First-principles data

At the hybrid DFT (HSE06) level, NbW₄CrN₆ (P6̄m2) (FM) shows a D(E) averaged from about 0.4 eV below to about 0.4 eV above E_F of 0.336 states/eV per atom, an electron spin polarization in an energy window around E_F of 20.70 % and a largest atomic spin magnetic moment of 3.752 μB.
According to TASK, FeNi₂Al₃ (P4/mmm) has a D(E) averaged from about 0.4 eV below to about 0.4 eV above E_F of 0.465 states/eV per atom.
According to MS-PBEl, Fe₅Ga₇ (I4mm) has a D(E) averaged from about 0.4 eV below to about 0.4 eV above E_F of 0.553 states/eV per atom, an electron spin polarization in an energy window around E_F of -36.35 % and a largest atomic spin magnetic moment of 2.217 μB.
According to v2-sregTM, CaMg2Hf9O3 (P-3m1) has a D(E) averaged from about 0.4 eV below to about 0.4 eV above E_F of 0.665 states/eV per atom.
At the rVV10 level, Mo₃VTe₈ (Pmm2) shows a D(E) averaged from about 0.4 eV below to about 0.4 eV above E_F of 0.393 states/eV per atom, an electron spin polarization in an energy window around E_F of -12.11 %, a modulus of rigidity (Hill average) of 23.21 GPa, a Hill-averaged Young's modulus of 57.91 GPa, a largest atomic spin magnetic moment of 0.695 μB and a Poisson's ratio (Voigt–Reuss–Hill average) of 0.247.
According to DFT (PBEsol), Sr₂Y₄Au₄ZnAgIn₆ (Imm2) (at the lattice parameters of Ca₂Y₄Au₄ZnAgIn₆) has a D(E) averaged from about 0.4 eV below to about 0.4 eV above E_F of 0.376 states/eV per atom.
At the DFT (r2SCAN) level, Zr₆GeSb₂ (P6̄2m) (P6̄2m ordered phase, 50% dissimilar pairs) shows a D(E) averaged from about 0.4 eV below to about 0.4 eV above E_F of 0.544 states/eV per atom.
According to HSE12, HfSnTe₄ (P3̄m1) (at p = 4 GPa) has a D(E) averaged from about 0.4 eV below to about 0.4 eV above E_F of 0.177 states/eV per atom.
At the DFT (PBEsol) level, Ti₃Re₈Al (P3m1) ((0001) plane strained biaxially by -3%) (remark: doubtful: the average over energy may be far from the value at the Fermi level itself, and can even change the other way) shows a D(E) averaged from about 0.4 eV below to about 0.4 eV above E_F of 0.783 states/eV per atom.
At the v2-sregTM level, Zr₈CoNiGa₂ (P422) shows a D(E) averaged from about 0.4 eV below to about 0.4 eV above E_F of 1.286 states/eV per atom.
According to hybrid DFT (HSE06), Sr₂NiO₃F (P4/nmm) has a D(E) averaged from about 0.4 eV below to about 0.4 eV above E_F of 0.135 states/eV per atom, an electron spin polarization in an energy window around E_F of 44.57 % and a largest atomic spin magnetic moment of 0.892 μB.
At the optB86b-vdW level, BiTe (P4/mmm) shows a D(E) averaged from about 0.4 eV below to about 0.4 eV above E_F of 0.508 states/eV per atom.
At the DFT (PBEsol) level, FeCo3Ni (Pmm2) (remark: not the ground state) shows a D(E) averaged from about 0.4 eV below to about 0.4 eV above E_F of 1.467 states/eV per atom, an electron spin polarization in an energy window around E_F of 2.91 % and a largest atomic spin magnetic moment of 2.049 μB.
At the hybrid DFT (HSE06) level, BaSnCuSe3 (P21/m) (+1% biaxial strain in the (010) plane) shows a D(E) averaged from about 0.4 eV below to about 0.4 eV above E_F of 0.365 states/eV per atom.
According to DFT (r2SCAN), Fe₉Al₈In₄ (P1) ((100) plane strained biaxially by +2.25%) has a D(E) averaged from about 0.4 eV below to about 0.4 eV above E_F of 0.422 states/eV per atom, an electron spin polarization in an energy window around E_F of -38.83 % and a largest atomic spin magnetic moment of 2.626 μB.
According to DFT (PBEsol), CrRh2Sn (I4/mmm) has a D(E) averaged from about 0.4 eV below to about 0.4 eV above E_F of 0.570 states/eV per atom, a largest atomic spin magnetic moment of 2.661 μB, a spin-orbit-induced magnetic anisotropy energy (positive for an easy axis) of -0.220 meV atom⁻¹, a MAE density (easy axis if positive) of -2.397 MJ/m³ and an element-resolved orbital moment for the most magnetic element of -0.002 μB.